DFT results

1. (1 1 0) zircon scandium orthovanadate surface, 12.0 Å thick film: BLYP CBM depth below vacuum 4.8 eV
2. (11-20) BaBiHMg surface (space group No. 156), 9.6 Å thick film: r²SCAN CBM depth below vacuum 2.5 eV
3. SSb2Te2, 2D sheet: LAK (remark: doubtful) CBM depth below vacuum 4.4 eV
4. (1 0 0) As3Ga4InP2 surface (space group No. 119), 6.0 Å thick film: HSE06 CBM depth below vacuum 4.6 eV